DFT results

Crystal & Space group & System & Functional & Remark & Result \\
\hline
IrRh$_2$Co$_2$Ni$_3$ & Fmmm, #69 & - & SOGGA & doubtful: it includes the strain energy of another functional's geometry & formation energy 0.05 eV per atom \\
GaAlBP$_3$ & Cm, #8 & in the unit cell of GaAlBAs$_3$ & DFT-HSE06 & doubtful & mean electron effective mass 0.31 electron masses \\